Crystal, Symmetry, System, Theory, Remark, Result
"V-doped 2H-MoS2 (P63/mmc, 12.5% of Mo sites substituted, 2.3×10²¹ cm⁻³)", -, "layered bulk, neutral dopants in a periodic supercell, undoped r2SCAN+rVV10 lattice parameters, without SOC", LAK on r2SCAN+rVV10 geometries, not checked against measurements, Fermi energy below the valence band edge for jellium doping of the pure host to the same hole density 0.716 eV
pristine InP(110), -, "Br atom (bonded to In of the surface) of reacted HBr (split into Br (on In) and H (on P)), 0.68 nm⁻² coverage", PBEsol ΔSCF on r2SCAN+rVV10 geometries, "its lab check passed, but had no case like this; other products may be lower", "Br 3d5/2 BE (vs. E_vac of the adsorbate-free surface, one-point calibration to experiment) 72.93 eV"
"freestanding ZrO2 membrane with (001) faces and 7 cation layers, derived from the monoclinic P21/c polymorph", -, adsorbate-free, r2SCAN+rVV10, not checked against measurements, surface formation energy (mean of both faces) 1.83 J m-2; total energy relative to the bulk m-phase (P21/c) 438.2 meV per cation; absolute value of the vacuum-level discontinuity across the film 0.02 eV
"Cl-covered Ir(111) at a coverage of 3.9 Cl atoms/nm², starting from the clean surface", -, "reaction HCl(g) → Cl(surface) + 1/2 H2(g), A = 0.76 nm² per surface cell", rev-vdW-DF2//r2SCAN+rVV10, r2SCAN+rVV10 missed its lab check, average reaction energy from zero to this coverage -0.85 eV
gaseous TiCp, -, name: (cyclopentadienyl)titanium, r2SCAN-D4//ωB97X-D3(BJ), "the doublet is spin-contaminated, so the true gap may differ much; a ground state's spin is unsure", electronic energy of the S = 1/2 state relative to the S = 3/2 state 0.34 eV
melt-quenched amorphous InGaZnO4 (quench rate 3 K/ps), -, "O atom (bonded to 2 In and 2 Ga; 2.78 Å from the defect) at an O vacancy holding one H (charge -1; as H on metal; the missing O was bonded to 3 Ga; nearest metals Ga at 1.9 Å, Ga at 2.4 Å, Ga at 2.5 Å, Ga at 2.7 Å and Zn at 3.4 Å)", r2SCAN, "such values missed their lab check; a learned potential made the glass; it may ionize in a larger cell; metals trap two of the electrons, and in HSE06 such forms are almost never as stable as charge +1", ¹⁷O quadrupolar coupling constant C_Q 3.58 MHz; asymmetry ηQ of the quadrupole coupling tensor 0.20
monoclinic HfO2, P21/c, "Fe on Hf's site, charge 0, spin 2, about C1 symmetry, nucleus: Hf with 7 O at 2.04 to 2.23 Å, 3.13 Å from the atom with the most spin", HSE06, hardly checked against measurements for such a metal; the ground state is unsure; the isotropic part lacks core polarization, smallest-magnitude principal value of the ¹⁷⁷Hf hyperfine tensor 4.25 MHz; ¹⁷⁷Hf HFC principal value Aii (second largest in magnitude) 4.91 MHz; ¹⁷⁷Hf A-tensor eigenvalue of largest magnitude 6.09 MHz
Si, -, "Rh at an interstitial site, charge -1, atom: Si with 4 Si at 2.31 to 2.41 Å and 1 Rh at 2.37 Å, 2.4 Å from the defect", PBEsol ΔSCF on r2SCAN geometries, such values missed their lab check; one k-point can split like atoms by about 0.3 eV; the frozen core may make Si's shifts 10 to 20% too large, ΔBE(Si 2p) vs. defect-free bulk -0.44 eV
Gd-doped tetragonal (P42/nmc) Hf0.5Zr0.5O2 with Gd on 6.25% of cation sites and compensating vacancies on 1.56% of O sites, -, "on a (111) polar-phase template at -1% epitaxial strain, in its own energetically favored orientation, one Hf15Zr15Gd2O63 quasirandom configuration", r2SCAN+rVV10, "not checked against measurements; the tetragonal cell is distorted, and is tetragonal only on average", average high-frequency dielectric constant ε∞ 4.87
AlN, -, "C at an interstitial site, charge +3, spin 1/2, about C3v symmetry, nucleus: Al with 3 N at 1.83 to 1.85 Å, 3.86 Å from the atom with the most spin, mean of 3 alike", PBEsol on HSE06 geometries, "this charge is never the stable one; a lower, rearranged state exists", e²qQ/h of ²⁷Al 25.7 MHz; Voronoi atomic spin population ρ 0.009 electrons
"silicon-doped tetragonal-phase Hf0.5Zr0.5O2 (P42/nmc), doping level 9.38% of cation sites", -, "zero external stress, random alloy modelled by one Zr15Hf14Si3O64 SQS", LDA, "the same calculation in r2SCAN+rVV10 missed its lab check; the tetragonal cell is distorted, and is tetragonal only on average; the cell is held, and may deform if free", one third of the trace of the static dielectric tensor at fixed strain 38.3; minimum principal value of the static relative permittivity tensor at fixed strain 19.1; middle principal static relative permittivity at fixed strain 35.6; largest principal static dielectric constant at fixed strain 60.2
a-Al2O3 with OH coverage of 7.2 nm⁻², -, "C atom (bonded to 3 H and S) of intact adsorbed MeSO3H, 0.90 nm⁻² coverage", PBEsol ΔSCF on r2SCAN+rVV10 geometries, "its lab check passed, but had no case like this; one small patch, and a learned potential made the glass; the surface is metastable, as it has a lower form; at best metastable, as a reacted form is lower", "C 1s BE (vs. E_vac of the adsorbate-free surface, one-point calibration to experiment) 291.04 eV"
α-quartz SiO2, P3221, "F on O's site next to F on O's site, charge +1, spin 1/2, about C1 symmetry, nucleus: F with 2 Si at 1.68 to 1.86 Å, part of the defect, 4.56 Å from the atom with the most spin", r2SCAN on HSE06 geometries, this charge is never the stable one; in a test radical the isotropic part was over 25% off the all-electron value, ¹⁹F isotropic hyperfine interaction A_iso 15.9 MHz; anisotropic hf coupling A_aniso of ¹⁹F (A∥ = A_iso + 2A_aniso) 2.25 MHz
pristine NiAl(110), -, "surface Ni atom (bonded to 6 Al and 4 Ni, and to Cl of the adsorbate; 0.2 Å below the adsorbate-free surface's top heavy atom; one of 2 alike) beside reacted MoOCl4 (split into Cl3MoO (on Al and Ni) and Cl (on Al and Ni)), 1.08 nm⁻² coverage", RPBE ΔSCF on r2SCAN+rVV10 geometries, "its lab check passed, but had no case like this; other products may be lower", "Ni 2p3/2 binding energy (referenced to the Fermi level, calibrated to one measured line) 852.43 eV; Ni 2p3/2 BE shift from the substrate signal -0.44 eV"
bixbyite In2O3, Ia-3, "interstitial As, in the lowest form on its migration path", PBEsol, a rival form or path lies close; not checked against measurements, "relaxation volume (charge state +3, electron reservoir at the VBM) 19.6 Å³; trace of the relaxation volume tensor for q = +3, EF at the CBM 35.5 Å³"
PtAl2, Fm-3m, "fluorite-type structure, in tension along [100], other stresses relaxed", RPBE, past the first instability in r2SCAN, true stress in tension at 10% strain 6.87 GPa; true stress in tension at 12.5% strain 8.38 GPa; true stress in tension at 15% strain 10.2 GPa; true stress in tension at 17.5% strain 11.9 GPa; true stress in tension at 20% strain 13.8 GPa; true stress in tension at 22.5% strain 15.8 GPa
amorphous Al2O3 capacitor with TaN(001) electrodes and 4.8 excess O atoms per nm², -, added Al atom (bonded to 1 O at 1.76 Å and 3 N at 1.83 to 2.00 Å; 0.3 Å outside the electrode's outer plane) at Al on Ta's site (0.3 Å outside the electrode's outer plane) in a stack, LAK ΔSCF on r2SCAN geometries, "atoms' shifts narrowly missed their lab check; one small model of the interface; the stack has a lower, rebuilt form; the oxide's binding energies are probably too high", "Al 2p binding energy relative to the Fermi level, calibrated to one measured line 74.46 eV"
near-interface Si dangling bond with two Si and one O back-bonds at SiO2 on Si-strained Si0.75Ge0.25(001), -, "0.7 Å into the Si0.75Ge0.25 from interface 2, total charge 0, reaction: Si-H + H′2 → Si-H′ + HH′", r2SCAN + harmonic transition-state theory, one path at one site in one model; the products have a lower arrangement; only H's modes are counted; no tunnelling; the same calculation in HSE06 missed its lab check, "ratio of reverse rate constants for H and D, kr(H)/kr(D), at 125 °C 2.4; ratio of reverse rate constants for H and D, kr(H)/kr(D), at 400 °C 2.1"
bare Pt(111), -, "inhibitor layer of aniline (bound by aniline → aniline*), 1.67 nm² cell", rev-vdW-DF2//r2SCAN+rVV10, r2SCAN+rVV10 missed its lab check on layers' densities and losses, stepwise reaction energy per added molecule for a coverage increase from 0 to 0.6 molecules/nm² -2.37 eV; stepwise reaction energy per added molecule for a coverage increase from 0.6 to 1.2 molecules/nm² -1.89 eV; stepwise reaction energy per added molecule for a coverage increase from 1.2 to 1.8 molecules/nm² -1.42 eV; stepwise reaction energy per added molecule for a coverage increase from 1.8 to 2.4 molecules/nm² 0.13 eV
gold adatom on free-standing single-layer 1T-ZrS2, -, -, rev-vdW-DF2, "a shallow level, mostly set by the cell's size; depends on the cell's size; such values missed their lab check", (+1/0) level relative to the valence band maximum 0.93 eV; donor ionization energy (+1/0) 0.21 eV; position of the +1/0 defect transition level relative to E_vac -5.66 eV
an isolated pair of neutral Br and Au atoms, -, lowest electronic state found, scalar-relativistic r2SCAN, -, HOMO energy at 1.4 Å -6.09 eV; HOMO energy at 1.5 Å -6.09 eV; HOMO energy at 1.6 Å -6.13 eV; HOMO energy at 1.8 Å -6.30 eV; HOMO energy at 2 Å -6.49 eV; HOMO energy at 2.2 Å -6.66 eV
4H-SiC, "P63mc, No. 186", "Zr at the Si position, 4H structure, k site of the Si sublattice, charge state 0, n_def = 1e20 cm⁻³, T = 300 K, BTE-RTA", PBEsol (partly with r2SCAN force constants) + T-matrix and Boltzmann transport, "the same calculation in r2SCAN missed its lab check; from a small supercell, whose images affect the defect strongly", frequency at which the cumulative κL reaches 50% of its total 2.6 THz; MFP below which phonons contribute 50% of the lattice thermal conductivity 970 nm
gas-phase ion-pair formation e⁻ + BH2(NEt2) → BH(NEt2)⁺ + H⁻ + e⁻, -, -, CCSD(T)//ωB97X-D3(BJ), not checked against measurements, "Eth (thermochemical, 0 K) 9.87 eV"
a-Ga-Zn-O (cation ratio Ga:Zn = 1:2), -, "O atom (bonded to 1 Ga and 2 Zn at 1.78 to 1.93 Å), pristine, quenched model 2", HSE06 on r2SCAN geometries, such values missed their lab check; a learned potential made the glass, ¹⁷O quadrupolar coupling constant C_Q 5.31 MHz